First-principles data

## Sc2Al3BN6 in R3, +2% biaxial strain in the (0001) plane
LC-ωPBE results
calculated band gap: 9.42 eV

## MnCo₅Ga₂ in I4/mmm, (110) plane strained biaxially by +2%, remaining dimensions unchanged
DFT-r2SCAN results
calculated band gap: 0.00 eV